Simulation summary

LDA predicts that Ta$_2$Mo$_4$B$_3$C (Amm2, no. 38) (remark: doubtful: it includes the strain energy of another functional's geometry) has a formation energy of -0.30 eV atom⁻¹. HSE06 predicts that In3PAs2 (P-3m1) (remark: doubtful: it includes the strain energy of another functional's geometry) has a formation energy of -0.06 eV atom⁻¹.